{"compound": "model SiOCH: methylated a-SiO₂, 2.8 Si-CH₃ nm⁻², 1.4 OH nm⁻²", "system": "triisobutylaluminium adsorbed, 1.45 nm² slab cell, gas phase at 10 Pa", "method": "transition-state theory on HSE06-D3(BJ)//r2SCAN+rVV10", "remark": "not checked against measurements; crowded by its periodic images; one patch of a glass that a learned potential made; the slab may have a lower form", "log10 of the equilibrium fractional coverage by the intact molecule, ignoring reactions (250 °C)": -3.3}
{"compound": "clean TiO₂(110) (rutile)", "system": "etch step SF4(g) → F (on 1 Ti) + SF3 (on 1 O) (SF4 breaking its S-F bond), 1.15 nm² surface cell", "method": "r2SCAN+rVV10", "remark": "sensitive to the slab's thickness", "zero-point correction to the adsorption energy before reaction [eV]": 0.01, "zero-point correction to the reaction energy (from the separated reactants to the product) [eV]": 0.01}